Simulation summary

| Formula | Space group | Method | Free energy change from *OH to *O [eV] | OH* binding free energy ΔG_OH [eV] | abs(ΔG_O* − ΔG_OH* − 1.6 eV) [eV] |
|---|---|---|---|---|---|
| inverse spinel copper(II) ferrite | Imma, no. 74 | r²SCAN | 2.06 | 0.31 | 0.46 |